DFT results

We ran HSEsol on Nb2MoGe2 in P4/mbm and found that its frequency of the lowest Γ-point optical mode (negative values denote imaginary frequencies) is 98.04 cm^-1.

We ran TASK on hexagonal Te2Se in P63mc (+3% uniaxial strain along [0001]) and found that its electron effective mass m* is 0.18 m₀.

We ran r2SCAN on AgIn4AlSe8 in P-42m and found that its c33 is 36.18 GPa, its c44 is 17.46 GPa, its Poisson's ratio νH in the Hill approximation is 0.282, its polycrystalline longitudinal sound velocity is 3.118 km s⁻¹, its S-wave velocity of the polycrystalline material is 1.717 km s⁻¹ and its Debye temperature ΘD from the average sound velocity is 186.6 K.

When trigonal CdAl2SnO6 in P-3m1 (-2% biaxial strain in the (0001) plane) is calculated with HSE06, the computed Eg^dir is 0.688 eV.

When triclinic C14H14I2N2OZn in P-1 is calculated with r2SCAN+D3(BJ)-ATM, the computed Eg is 2.12 eV.

We ran WC on tetragonal GaBSi4As2 in I-4 and found that its density of electronic states g(E) within roughly 0.2 eV on either side of the Fermi level is 0.037 states/eV per atom.

When orthorhombic MgMn2Hg2Te5 in Imm2 (on the lattice of MgCd2Hg2Te5) is calculated with HSE06, the maximum atom-resolved spin moment is 4.533 Bohr magnetons.

When orthorhombic Mn2NiPdAl4 in Pmmm (+4.5% biaxial strain in the (001) plane, other dimensions held) is calculated with PBEsol, the density of electronic states g(E) within roughly 0.4 eV on either side of the Fermi level is 0.536 states/eV per atom, the electron spin polarization in an energy window around EF is -15.80 %, the maximum atom-resolved spin moment is 2.416 Bohr magnetons, the E_strain is 47.72 meV atom⁻¹ and the half-trace of the in-plane stress tensor (compression negative) is 11.87 GPa.

When monoclinic Li4CdN2 in C2/m (-2.4% biaxial strain in the (0001) plane) is calculated with PBE0-1/3, the computed Eg^dir is 3.578 eV and the median optical transition energy is 6.318 eV.

We ran HSE06 on rhombohedral Ni2CuSn4 in R-3m and found that its volume is 18.6 Å3/atom.

We ran PBEsol+SOC on cubic Sc3FeSn in Pm-3m and found that its density of electronic states g(E) within roughly 0.2 eV on either side of the Fermi level is 0.728 states/eV per atom.

When tetragonal Pb3SnSe2Te2 in P4/mmm (-1.5% uniaxial strain along [110]) is calculated with MS1, the volume is 30.8 Å3/atom.

We ran r2SCAN on tetragonal RhNi2Cu2Al5 in P4mm (+0.5% biaxial strain in the (001) plane) and found that its length of lattice vector a is 2.955 Å, its c is 14.37 Å, its density is 6.381 g/cm3, its mean nearest-neighbour distance is 2.518 Å, its shortest Ni nearest-neighbour distance is 2.473 Å and its largest Ni–ligand distance in the first coordination shell is 2.955 Å.

We ran PBEsol on triclinic CuBiW2O8 in P1 and found that its largest Bi–ligand distance in the first coordination shell is 2.371 Å.

We ran PBEsol+DMFT on trigonal Mo2TiSe6 in P-31m and found that its maximum PM-phase persistent d-shell moment is 0.220 Bohr magnetons, its largest instantaneous d-shell moment m_inst is 1.831 Bohr magnetons and its mass enhancement m*/m is 1.158.

When monoclinic CoPd2 in C2/m (spins ferromagnetic) is calculated with r2SCAN-L, the computed Eg is 0.00 eV.

We ran PET-OMat-S (machine-learned potential) on tetragonal LiAg2TaSe4 in P-42m and found that its bulk modulus K is 17 GPa.

When monoclinic Hf2ZrSiO8 in Pm is calculated with PBEsol, the computed Eg^dir is 4.062 eV.

When rhombohedral RbGeCl3 (rubidium germanium trichloride) in R-3 is calculated with HSE06, the c is 21.15 Å, the density is 2.236 g/cm3, the mean nearest-neighbour distance is 2.547 Å and the minimum nearest-neighbour distance for Rb is 3.292 Å.

When C5H5ClIP in P21/m is calculated with r2SCAN+D3(BJ) (remark: doubtful), the electron effective mass m* is 2.31 m₀.

We ran PBEsol on orthorhombic Mg3MoN4 in Pmn21 (+0.75% biaxial strain in the (010) plane) and found that its E_strain is 0.750 meV atom⁻¹ and its half-trace of the in-plane stress tensor (compression negative) is 1.362 GPa.

When TaPdHg2 in P4/mmm is calculated with LDA, the density of electronic states g(E) within roughly 0.2 eV on either side of the Fermi level is 1.057 states/eV per atom and the average Fermi velocity is 3.148 10⁵ m/s.

When tetragonal UAsTe in I4/mmm is calculated with HSE06 (remark: doubtful: it includes the strain energy of another functional's geometry), the E_form is -1.08 eV atom⁻¹.

When Co2In in C2/m is calculated with PBEsol, the net magnetic moment μ is 0.94 Bohr magnetons per atom.

When hexagonal ReSSe in P63mc is calculated with rev-vdW-DF2, the E_form is -0.25 eV atom⁻¹.

When hcp elemental rubidium in P63/mmc is calculated with PBEsol, the bulk modulus K is 3 GPa. Experiment gives Rb (cubic, Im-3m) a bulk modulus of 2.6 GPa (298 K).

When trigonal In6P3AsSb2 in P3m1 (-1% uniaxial strain along [0001]) is calculated with OFR2, the E_strain is 0.614 meV atom⁻¹ and the uniaxial stress (+ tensile, − compressive) is -0.917 GPa.

When Ag8In2SnPbSb4 in Cmmm is calculated with PBEsol, the volume is 22.4 Å3/atom.

When orthorhombic ordered Hf0.25Ti0.75Ge in Pmmm is calculated with LDA (remark: doubtful: it includes the strain energy of another functional's geometry), the E_form is -0.53 eV atom⁻¹.

We ran PBEsol on orthorhombic SrH2F4 in Fddd and found that its bulk modulus K is 49 GPa.

We ran WC on hexagonal Zr3N in P6322 (remark: doubtful: it includes the strain energy of another functional's geometry) and found that its E_form is -1.14 eV atom⁻¹.

When LaCu2BiO2Se2 in Cmm2 (on the lattice of LaCu2BiO2Te2) is calculated with r2SCAN, the median optical transition energy is 3.660 eV.